r²SCAN with semicore states run on low-density non-crystalline InGaZnO4 (mass density 4.75 g/cm³), O atom (bonded to 2 In and 1 Ga at 1.90 to 2.20 Å), defect-free, quenched sample 8 (remark: such values missed their lab check; a learned potential made the glass) finished: quadrupole coupling C_Q of ¹⁷O = 5.26 MHz
HSE06 on r²SCAN geometries run on a-InGaZnO (In:Ga:Zn = 4:1:1), O atom (bonded to 3 In at 2.06 to 2.09 Å) (the higher in coupling of 2 such), defect-free, quenched sample 1 (remark: such values missed their lab check; a learned potential made the glass) finished: quadrupole coupling C_Q of ¹⁷O = 5.81 MHz